Computed values

formula & symmetry & case & theory & result \\
\hline
Ti2ZrMoC4 & R3m, No. 160 & - & BEEF-vdW & electronic density of states near the Fermi level (within about 0.2 eV) 0.290 states/eV per atom \\
Li4CaSb2(10-11) & R-3m, No. 166 & 7.9 Å thick & HSE & calculated band gap E_g 1.27 eV \\